DFT results

compound; case; functional; remark; average reaction energy from zero to this coverage [eV]; incremental reaction energy, averaged from 5.1 per nm² up to this coverage [eV]
(2×1) Si(100) with H on every dimer atom, one each, after 6.8 nm⁻² of the H is displaced by F; reaction H(surface) + HF(g) → F(surface) + H2(g), 1.18 nm² cell; HSE06//r2SCAN+rVV10; r2SCAN+rVV10 missed its lab check on metals; -0.79; -0.74